First-principles data

* NiAuSn2 (P-3m1): LDA enthalpy of formation -0.31 eV per atom
* Y2CuNi (P4/mmm): rev-vdW-DF2 enthalpy of formation -0.35 eV per atom
* PtPdAg4 (Pmmm): GGA-PBEsol enthalpy of formation -0.01 eV per atom
* Cu2CdGeSe3Te (Cm): GGA-PBEsol enthalpy of formation -0.26 eV per atom
* Ti5Cu (Cmmm): r²SCAN enthalpy of formation 0.04 eV per atom
* BaPtGa3 (I4mm): GGA-PBEsol enthalpy of formation -0.66 eV per atom
* Ga4AlInN2As4 (P1): PET-OMat-S (machine-learned potential) enthalpy of formation -0.24 eV per atom
* HfCuIn (Immm): r²SCAN+SOC (remark: doubtful: it includes the strain energy of another functional's geometry) enthalpy of formation -0.15 eV per atom